When MgSnO3 (phase not stated) is measured, the optical gap is 3.38 eV (film, direct allowed, spray-deposited from 1:1 Mg:Sn solution, annealed at 500 C, Tauc plot).
Q: What does DD-r2SCANH with spin-orbit coupling give for ilmenite-type MgSnO3 [R-3]?
A: The calculated band gap is 5.9 eV.

Q: What does r2SCAN+rVV10 give for Hg₄Ga₂Te₆IBr [P1, no. 1]?
A: The shear modulus is 12 GPa and the Young's modulus is 30 GPa.